First-principles data

Al at the Σ9 (111)/(-1-15)[1-10] asymmetric tilt grain boundary in fcc Cu (one solute atom per 1.00 nm²) was studied in r2SCAN meta-GGA (remark: not checked against measurements), where its E(solute at its most stable site on either fracture surface) − E(solute on a substitutional site in bulk Cu) equals -0.16 eV.